Within PBEsol, polar orthorhombic (Pca21) ZrO₂ with Mg on 3.12% of the cation sites and compensating vacancies on 1.56% of the O sites ((001) film at -3% biaxial strain, one quasi-random Zr31MgO63 cell, uniform polarization reversal with oxygen crossing the cation planes, through Pbcm) (remark: not checked against measurements) is found to have an energy difference between the reversed and initial states at fixed dopant positions of -0.1 meV per formula unit and a P_sp (half the switching charge along c) of 63.6 μC/cm².
The point defect Re(Hf) in monoclinic hafnia (net spin 2 μB at charge +1 and 3 μB at charge 0) was studied in HSE06, where its mass-weighted structural difference ΔQ = (Σ m_i ΔR_i²)^½ between charge states +1 and 0 equals 4.15 amu^½ Å and its largest atom displacement on changing charge state, +1/0 equals 0.40 Å.
Interstitial Sc in diamond cubic Si (Fd-3m) (net spin 2 μB at charge +1 and 3 μB at charge 0) was studied in DD-r2SCAN (remark: the spin is unsure; from an extrapolated curve; such barriers missed their lab check, and real ones can be far lower), where its classical electron capture barrier at charge +1 from the configuration coordinate diagram equals 0.26 eV.
Within RPBE//rev-vdW-DF2, HCOOH* → CHOH* + O* on Rh(111) precovered with 6.0 Cl/nm² (1.01 nm² cell) (remark: the reactant is unbound in this method, so this means little) is found to have an E_a from the adsorbed reactant of 1.77 eV.
the Σ55 (9-52)[11-2] symmetric tilt grain boundary in fcc Cu was studied in LAK + Landauer transport (remark: the same calculation in r2SCAN missed its lab check), where its areal resistance equals 0.113 fΩ m², its mean electron reflectivity equals 11.5 % and its area-normalized Landauer conductance equals 1.016 ×10¹⁵ S/m².
A Ga atom (bonded to 4 O at 1.84 to 1.85 Å) in amorphous InGaO_x (In/Ga = 1/1) (defect-free, quenched sample 4) was studied in LAK on r2SCAN geometries (remark: such values missed their lab check; a learned potential made the glass), where its nuclear quadrupole coupling constant C_Q of ⁷¹Ga equals -9.4 MHz.
A freestanding [110]-oriented nanowire, 1.63 nm in diameter, of cobalt disilicide (CoSi₂) (Fm3̄m, cubic) (63 atoms per repeat, as Co21Si42) was studied in PBEsol on rescaled r2SCAN geometries (remark: not checked against measurements), where its energy per atom relative to the bulk crystal at 0 K equals 0.392 eV/atom and its surface excess energy based on nominal area at 0 K equals 2.05 J/m².
Within transition-state theory on r2SCAN+rVV10, a homoepitaxial Mo adatom at a close-packed step of Mo(110), W solute atoms sitting in every other site of the step edge (remark: this method missed its lab check on barriers; the slab's magnetism may be an artefact; the added element's arrangement is assumed) is found to have a terrace site-to-site jump frequency per path at 25 °C of 7.9 s⁻¹, a terrace site-to-site jump frequency per path at 100 °C of 1600 s⁻¹, a terrace site-to-site jump frequency per path at 250 °C of 640000 s⁻¹ and a terrace site-to-site jump frequency per path at 400 °C of 1.8e+07 s⁻¹.
Within r2SCAN, carbon (C) (Fd3̄m, cubic) (in shear on (001) along [110], other stresses relaxed) (remark: not checked against measurements; in r2SCAN an instability sets in before the peak) is found to have an engineering shear strain γ at the ideal shear strength of 21 %.
Within scalar-relativistic r2SCAN, an isolated pair of neutral S and Fe atoms (lowest electronic state found, the interaction energy over the bare nuclei's repulsion) (remark: not checked against measurements) is found to have a screening function χ at an internuclear separation of 1.8 Å of -0.00104.
Within PBE0-D3(BJ)//ωB97X-D3(BJ), the gas-phase ion-pair formation e⁻ + C6H5F → C6H4F⁺ (SMILES Fc1[c]cccc1) + H⁻ + e⁻ (parent molecule: fluorobenzene) (remark: not checked against measurements) is found to have a thermochemical threshold at 0 K of 13.18 eV.
Within r2SCAN, a Ga atom (bonded to 4 O at 1.83 to 1.86 Å) in amorphous multicomponent oxide with In, Ga and Zn cations in a mole ratio of 1:1:2 (defect-free, quenched sample 5) (remark: such values missed their lab check; a learned potential made the glass) is found to have a nuclear quadrupole coupling constant C_Q of ⁷¹Ga of 8.0 MHz and an EFG asymmetry parameter η of 0.85.